According to harmonic transition-state theory on rev-vdW-DF2, Ta(C2H4)Cl4* → TaCl4* + C2H4* on Al-terminated Al3Ta(110) (remark: this method missed its lab check on barriers; the program warned about an electronic state) has a log10 of the site-normalized backward rate constant in s⁻¹ at unit coverages, 300 °C of 2.5.
According to r2SCAN+rVV10 with PBEsol's Born charges and ε∞, the anatase polymorph of TiO2 with 4 In and 4 Sb incorporated substitutionally at Ti sites for every 8 formula units (most stable of the configurations tested, unstressed I-4m2 structure, axes as in ideal anatase with a ≤ b, single-domain constant-strain values at 0 K) (remark: this method missed its lab check) has a secant permittivity along b between ±1 MV/cm of 10.3, an induced dipole moment per unit volume along b in a 1 MV/cm field of 0.83 μC/cm2 and an energy stored per unit volume in a 1 MV/cm field parallel to b of 0.41 J/cm³.
According to RPBE//rev-vdW-DF2, the reaction SiH3CH3* → CH3* + SiH3* on Si-terminated tetragonal MoSi2(112) (remark: the surface itself rearranges; the reactant is unbound in this method, so this means little) has a forward activation barrier from the adsorbed reactant of 1.48 eV.
At the ωB97M-V/SMD//B3LYP-D4 level, the breaking of the germanium-hydrogen bond in GeH(SiH3)(OH)-H (a molecular model of SiGe) by the F⁻ ion in water (3 additional explicit water molecules, 1 M etchant, associative pathway, not the lowest path found) (remark: this method missed its lab check; rough, as a constrained structure stands in for a saddle; ωB97M-V's barriers for Ge and SiGe are far above those from measured etch rates) shows a Gibbs energy of activation at 25 °C taken as the largest increase from the reactants or any preceding minimum of 149.2 kJ/mol.
According to r2SCAN+rVV10, PH3 adsorbed on bare Cu2O(111) (coverage 0.81 per nm², intact) (remark: not checked against measurements; distant slab atoms move, so it may depend on the cell's size; the surface is metastable, as it has a lower form) has an adsorption energy, defined as E(adsorbate/surface) − E(surface) − E(free adsorbate) of -1.63 eV.
According to r2SCAN with semicore states, an O atom (bonded to 3 Zn at 1.84 to 1.96 Å) in a-InGaZnO4 at a low density of 4.75 g/cm³ (non-defective cell, melt-quench realization 6) (remark: such values missed their lab check; a learned potential made the glass) has a NQCC C_Q for ¹⁷O of 4.64 MHz.
According to r2SCAN on HSE06 geometries, a cobalt-for-hafnium substitution in monoclinic HfO2 (charge 0, spin 5/2, about C1 symmetry, nucleus: Hf with 7 O at 2.04 to 2.24 Å, 3.78 Å from the atom with the most spin) (remark: a lower, rearranged state exists) has a Voronoi spin population of the atom of 0.009 electrons.
According to r²SCAN, amorphous WN (remark: not checked against measurements; a learned potential made the glass) has a density of 14.01 g/cm³ and a rough bulk modulus of 280 GPa.
According to transition-state theory on optB88-vdW//r2SCAN+rVV10, MoOCl4 adsorbed on amorphous Si2N2O (1.7 NH2/nm², 3.4 OH/nm², 3.4 NH/nm²) (lateral cell area 1.18 nm², under 10 Pa of gas) (remark: not checked against measurements; one patch of a glass that a learned potential made; the slab has a lower form) has a log10 of the equilibrium fractional coverage by the intact molecule at 250 °C, ignoring reactions of -2.4.
According to r2SCAN + Boltzmann transport with a constant mean free path, Rb (Im-3m, cubic) (cell and coordinates from the r²SCAN meta-GGA) (remark: this method missed its lab check) has an initial slope dρ_H/dB of the ordinary Hall resistivity at 295 K (negative if electron-like) of -5.92 ×10⁻¹⁰ m³/C.
At the a collision-limit estimate on CCSD(T)//PBE0-D3(BJ) level, the gas-phase reaction WCl4(NH2)2 → WCl4(NH2) + NH2 (remark: not checked against measurements) shows an upper-limit estimate of log10(k∞ / s⁻¹) at T = 200 °C of -4.9, an upper-limit estimate of log10(k∞ / s⁻¹) at T = 300 °C of -0.7 and an upper-limit estimate of log10(k∞ / s⁻¹) at T = 400 °C of 2.3.
According to LAK on r2SCAN geometries, an O atom (bonded to 3 In and 1 Zn; 2.61 Å from the defect) at an O vacancy holding two H (charge 0; as two H on metals; the missing O was bonded to 3 In and 1 Zn; nearest metals Zn at 1.9 Å, In at 2.1 Å, In at 2.2 Å, In at 2.7 Å and Zn at 3.2 Å) in amorphous In-Zn oxide (In:Zn = 1:1) (remark: such values missed their lab check; a learned potential made the glass) has a NQCC C_Q for ¹⁷O of 2.50 MHz.
According to r2SCAN on HSE06 geometries, a defect pair of a nitrogen-for-oxygen substitution and a phosphorus-for-silicon substitution in low quartz (SiO2) (charge +1, spin 1/2, about C1 symmetry, nucleus: Si with 3 O at 1.60 Å and 1 N at 1.75 Å, 1.75 Å from the atom with the most spin) has a Voronoi spin population of the atom of -0.005 electrons.
According to r2SCAN+rVV10, an unsupported 6-cation-layer ZrO2 (010) slab cleaved from the monoclinic P21/c phase (relaxed in-plane lattice parameters, as-cut surface areas, clean surfaces) (remark: not checked against measurements) has a lower principal in-plane strain from the bulk's lattice (positive if tensile) of -2.12 %, a higher principal in-plane strain from the bulk's lattice (positive if tensile) of 0.23 % and an energy gained by relaxing the in-plane lattice of 13.3 meV per cation.
According to rev-vdW-DF2, the reaction Ru(C6H6)(chd)(g) + 6 Al(C2H5)3(g) → RuAl6(s) + 2 C6H6(g) + 17/2 C2H4(g) + 19/2 C2H6(g) + 1/2 H2(g) (chd: 1,3-cyclohexadiene) (remark: this method missed its lab check, putting depositions too far uphill) has a ΔE_elec of reaction of -2.91 eV, a thermodynamic driving force as ΔG of reaction at 200 °C, each gas at 1 bar of -11.29 eV, a thermodynamic driving force as ΔG of reaction at 300 °C, each gas at 1 bar of -12.92 eV and a thermodynamic driving force as ΔG of reaction at 400 °C, each gas at 1 bar of -14.51 eV.
According to DD-r2SCAN, interstitial Ni in zinc-blende GaAs (F-43m) (net spin 1 μB at charge +1 and 0 μB at charge 0, in a metastable form at charge 0) (remark: one vibration describes it poorly; such values missed their lab check) has a SHR in charge state +1, from the geometry of charge state 0 of 5.5, an effective vibrational quantum ħΩ at charge +1 along the generalized coordinate Q between charge states +1 and 0 of 11 meV, a SHR in charge state 0, from the geometry of charge state +1 of 69 and an effective vibrational quantum ħΩ at charge 0 along the generalized coordinate Q between charge states +1 and 0 of 10 meV.
According to rev-vdW-DF2, the dissociation of adsorbed CH3NH2 into adsorbed CH2NH2 and H on Ir(111) (remark: this method missed its lab check) has a forward activation barrier from the adsorbed reactant of 0.90 eV and a transition-state energy relative to the gas-phase reactant of -0.63 eV.
According to HSE06 + Boltzmann transport with a constant mean free path, SrAuCd (Pnma, orthorhombic) (r²SCAN meta-GGA geometry, axes labelled c, a, b from longest to shortest) (remark: the same calculation in r2SCAN missed its lab check) has an ordinary low-field Hall coefficient RH for B ∥ a at 295 K (negative for electrons) of 3.97 ×10⁻¹⁰ m³/C, a normal Hall coefficient at 295 K (low field along b, negative for n-type conduction) of -2.93 ×10⁻¹⁰ m³/C, a weak-field ordinary Hall constant at 295 K for a c-axis field (positive if hole-like) of 3.04 ×10⁻¹⁰ m³/C and a directional mean of the ordinary Hall coefficient for ωcτ ≪ 1 at 295 K (RH < 0 for electrons) of 1.36 ×10⁻¹⁰ m³/C.
At the DD-PBE0 on r2SCAN+rVV10 geometries level, rutile TiO2 with 2 Al for Ti and 1 O vacancy in 8 formula units (lowest arrangement found, (101) film clamped to the lattice of MoO2, space group P1) (remark: not checked against measurements) shows a theoretical band gap of 3.95 eV.
At the PBE0-D3(BJ)//ωB97X-D3(BJ) level, the unimolecular gas-phase decomposition of Sb(NH2)2 to Sb(NH2) + NH2 (remark: not checked against measurements; a ground state's spin is unsure) shows a BDE(0 K) of 2.55 eV.
According to r2SCAN with HSE06 band edges, a gold interstitial in α-Al2O3 (R-3c, rhombohedral) (chemical potentials referenced to the elemental phases) (remark: a lower state may be missing; the guest may have taken a host atom's site; not checked against measurements) has a defect formation enthalpy with the Fermi energy at midgap of 11.24 eV and a ground-state defect charge for EF − EV = Eg/2 of 1 e.
According to optB88-vdW//rev-vdW-DF2, CH2CCHCCH adsorbed on the Mo(110) surface (remark: the same calculation in rev-vdW-DF2 missed its lab check) has an energy of adsorption (negative = exothermic) of -5.69 eV and an energy of formation from CH4(g) and H2(g) of 3.55 eV.
According to RPBE//r2SCAN+rVV10, the etch step *AuF2 + *F → AuF3(g) (the Au is an adatom, and takes F from the terrace) on Au(111) with 7.7 F per nm² on its terrace (1.16 nm² cell) (remark: not checked against measurements) has a reaction energy to the separated products of 0.26 eV, a reaction energy to the adsorbed products, before desorption of 0.05 eV, a product desorption energy of 0.22 eV, a reaction energy with the product kept adsorbed in its lowest-energy geometry found of -0.21 eV and an energy to desorb the gaseous product from its lowest-energy adsorbed form found of 0.48 eV.
According to r2SCAN+rVV10, a rutile cell of 8 TiO2 formula units in which germanium replaces 1 of the titanium atoms ((110) epilayer with -2% strain along both in-plane directions, space group C2/m, axes as in undistorted rutile, ordered a ≤ b) (remark: not checked against measurements; for one orientation of the dopants) has a lattice parameter a of 4.549 Å, a b-axis lattice constant of 4.549 Å, a cell length c of 2.886 Å, a Vf.u. of 29.83 Å^3 and a max. cell-angle deviation from 90° of 2.1 degrees.